Calculated properties

Calculations on BeZn2STe2 (P63mc, No. 186) (-3% biaxial strain in the (11-20) plane) with hybrid DFT (HSE06) yield an a-axis length of 3.988 Å, a lattice constant c of 19.39 Å, a mass density of 5.173 g/cc, an average distance from each atom to its closest neighbor of 2.341 Å, a minimum distance from Te to its nearest neighbors of 2.439 Å and a first-shell Te bond distance (max.) of 2.597 Å.
Calculations on Mg2La2Ag3AuAl2 (C2, No. 5) with DFT (r2SCAN) yield an a-axis length of 6.134 Å, a b-axis lattice constant of 11.91 Å, a lattice constant c of 6.151 Å, a mass density of 6.659 g/cc, an average distance from each atom to its closest neighbor of 2.813 Å and a conventional-cell β of 90.46 °.
With DFT (r2SCAN), we obtain for Ba2SrO3 (Cmcm) an a-axis length of 11.21 Å, a b-axis lattice constant of 6.398 Å, a lattice constant c of 6.464 Å, a mass density of 5.877 g/cc, an average distance from each atom to its closest neighbor of 2.629 Å and a minimum distance from O to its nearest neighbors of 2.581 Å.
Calculations on Mg2Si2PSb3 (C2, No. 5) with DFT (r2SCAN) yield an a-axis length of 12.79 Å, a b-axis lattice constant of 6.277 Å, a lattice constant c of 6.164 Å, a mass density of 3.779 g/cc, an average distance from each atom to its closest neighbor of 2.463 Å and a conventional-cell β of 117.2 °.